First-principles data

At the r²SCAN with hybrid band edges level, amorphous TaO<sub>1.82</sub>N<sub>0.45</sub> deposited on 4H-SiC (remark: a learned potential made the glass) shows a band offset VBM(semiconductor) − VBM(insulator) of 1.088 eV.
At the r²SCAN+rVV10 with HSE06 band edges level, Ag(001) on LaAlO3(11−20) (rhombohedral perovskite structure) shows a Schottky barrier height for electrons of 1.45 eV.
At the r²SCAN+rVV10 level, Fm-3m Pd(110) on Pmc21 InGaN2(100) [wurtzite (11-20)] (remark: this method failed a lab check: work of separation) shows an ideal work of separation (W<sub>sep</sub>) of 2.47 J/m2.
At the r²SCAN+rVV10 with HSE06 band edges level, the hexagonal AlN(11-20)/monoclinic Nb<sub>2</sub>O<sub>5</sub>(100) interface shows a band offset VBM(film) − VBM(substrate) of 0.67 eV and a band offset CBM(film) − CBM(substrate) of 2.20 eV.
According to r²SCAN+rVV10, hexagonal Cd(10-11)/kesterite Cu<sub>2</sub>ZnGeTe<sub>4</sub>(100) (remark: this method failed a lab check: work of separation) has an ideal work of separation (W<sub>sep</sub>) of 0.93 J/m2.
At the r²SCAN with HSE06 band edges level, Mo3Si on Si(111), with segregated B (remark: this method failed its lab check) shows a Schottky barrier height for electrons of 0.49 eV and a Schottky barrier height for holes of 0.63 eV.
At the a dielectric-dependent hybrid+SOC level, the junction between BaTiO<sub>3</sub> and BaZr<sub>0.5</sub>Ti<sub>0.5</sub>O<sub>3</sub>, (001) orientation, at the in-plane lattice constant of BaTiO<sub>3</sub> shows a band offset VBM(first layer) − VBM(second layer) of 0.442 eV, a calculated energy gap of the first layer of 3.187 eV and a calculated energy gap of the second layer of 4.117 eV.
According to r²SCAN+rVV10, chalcopyrite CuAlTe<sub>2</sub>(110)/orthorhombic BiInO<sub>3</sub>(010) has an ideal work of separation (W<sub>sep</sub>) of 1.28 J/m2, a minimum distance across the interface d<sub>min</sub> of 1.77 Å and an interfacial dipole energy of 0.94 eV.
According to r²SCAN+rVV10, orthorhombic MoO<sub>3</sub>(100)/tetragonal CuAlSe<sub>2</sub>(110) has an ideal work of separation (W<sub>sep</sub>) of 0.60 J/m2, a minimum distance across the interface d<sub>min</sub> of 1.80 Å and an interfacial dipole energy of 1.09 eV.
At the r²SCAN+rVV10 with dielectric-dependent hybrid r²SCAN band edges level, the zinc-blende ZnTe(110)/cubic CdS(110) interface (remark: this method missed its lab check) shows a band offset CBM(film) − CBM(substrate) of 1.15 eV.
According to r²SCAN with HSE06 band edges, the TaNi<sub>2</sub>Ga/α-Ga<sub>2</sub>O<sub>3</sub>(0001) metal-semiconductor junction (remark: this method failed its lab check) has a Schottky barrier height for electrons of 1.02 eV and a Schottky barrier height for holes of 3.60 eV.
According to r²SCAN+rVV10, BL Ta<sub>3</sub>SBr<sub>7</sub> (remark: this method failed a lab check: normal stiffness) has an out-of-plane interlayer force constant per unit area of 53.4 GPa/nm.